HSE06 run on N dangling bond (backed by two Si and one Ga) near the interface of Si3N4 on the polar faces of Al0.25Ga0.75N, 1.4 Å into the amorphous Si3N4 from interface 1, the metal face, (0001), of Al0.25Ga0.75N against Si3N4 (remark: one site in one model; the glass itself may hold the carrier; this method missed its lab check) finished: defect transition level (0/-1) above E_V of Al0.25Ga0.75N = 0.78 eV, E_c − E(0/-1), Al0.25Ga0.75N = 2.94 eV, (0/-1) charge transition level above the VBM of amorphous Si3N4 = 0.10 eV, thermodynamic transition level (0/-1), energy below the conduction band minimum of amorphous Si3N4 = 4.34 eV
r2SCAN run on Cu (Fm-3m), freestanding 3.92 nm thick membrane with (111) surface orientation, made, number of atomic layers N = 19 (remark: this method missed its lab check on elements' work functions) finished: workfunction ϕ = 4.82 eV
r2SCAN-D4/SMD//B3LYP-D4 with no outer waters run on the aqueous conversion of [Co(C3H6NO2)(H2O)4]⁺ (octahedral, quartet, ligand bound by 1 amine N and 1 carboxyl O) to [Co(C3H6NO2)(H2O)3]⁺ (trigonal bipyramidal, quartet, ligand bound by 1 amine N and 1 carboxyl O), balanced by liquid water; ligand, in any protonation state: β-alaninate (remark: not checked against measurements) finished: ΔG° at 25 °C = 16.5 kJ/mol
r2SCAN run on amorphous InGaZnO4 (cooled at 270 K/ps), O atom (bonded to 1 In, 2 Ga and 1 Zn; 3.85 Å from the defect) at an O vacancy holding one H (charge +1; as H on metal; the missing O was bonded to 2 In, 1 Ga and 1 Zn; nearest metals In at 2.0 Å, Zn at 2.2 Å, In at 2.8 Å, Ga at 3.3 Å and Ga at 3.5 Å) (remark: not checked against measurements; a learned potential made the glass; includes a lasting rearrangement of the glass; without the cell's charged background, about 0.2 eV higher per unit of positive charge; with the core hole its sign may differ) finished: initial-state O 1s binding energy relative to the average for oxygen in the defect-free film = 0.47 eV, initial-state chemical shift of the O 1s XPS binding energy from the same atom's defect-free value = 0.18 eV
r2SCAN+rVV10 run on amorphous Al2O3 with a surface OH density of 7.2 nm⁻², surface O atom (bonded to H and 2 Al, and to Hf of the adsorbate; donating an H bond to O; 1.4 Å below the adsorbate-free surface's top heavy atom) beside intact adsorbed HfCl4, adsorbate coverage of 0.90 per nm² (remark: one small patch, and a learned potential made the glass; the surface is metastable, as it has a lower form; a bond of the surface opens) finished: length of the O–H bond = 1.00 Å, O-Al bond length (min) = 1.87 Å, maximum bond distance r_max(O–Al) = 1.92 Å, surface–adsorbate O–Hf bond length = 2.35 Å, H···O distance of the donated hydrogen bond = 1.76 Å
r2SCAN run on Pt-terminated I4/mmm Pt2Si(101) with a flat, clean surface, cut with its top layer 0.82 Å above the next (Si) layer, primitive surface cell (remark: not checked against measurements) finished: electron band-switching probability on reflection = 0.21
r2SCAN+rVV10 run on Si-doped 180° (010) domain wall (Si on the Hf site) in the polar orthorhombic Pca2_1 phase of HfO2, locally Pbca wall with tetragonal-mode reversal but no polar-layer shift, one q = 0 defect per 106 Å² of wall, located at (0, 0, 0) in the non-polar parent cell finished: distance from Si to its nearest bonded neighbor at the lowest-energy domain-wall site = 1.69 Å, Bader charge of Si at its most stable site at the domain wall = 3.27 e, shortest bond distance around Si in the more stable domain = 1.69 Å, Bader charge on Si in the energetically favored domain = 3.27 e
HSE06 run on Si, Zn_Si–Ga_Si pair, charge 0, spin 1/2, about Cs symmetry, nucleus: Si with 3 Si at 2.34 to 2.37 Å and 1 Ga at 2.38 Å, 4.53 Å from the atom with the most spin, mean of 2 alike (remark: probably depends on the cell's size; the isotropic part lacks core polarization) finished: ²⁹Si isotropic hyperfine coupling constant = -3.08 MHz, axial component b of the ²⁹Si hyperfine tensor (A∥ = a + 2b) = -2.92 MHz